Calculated properties

Calculations on LaNiCuSn2 (P4/nmm) with r2SCAN yield a dip position in the reflection spectrum of 460 nm and a reflectivity at the dip of 41 %.
With r2SCAN+rVV10, we obtain for Ca2LaCu2Ge2 (R-3m) a dip position in the reflection spectrum of 610 nm and a reflectivity at the dip of 41 %.
Calculations on La3Cu4Al4 (I-43m) with r2SCAN yield a dip position in the reflection spectrum of 670 nm and a reflectivity at the dip of 51 %.
Calculations on MnCoRuAl (F-43m) with r2SCAN yield a dip position in the reflection spectrum of 690 nm and a reflectivity at the dip of 50 %.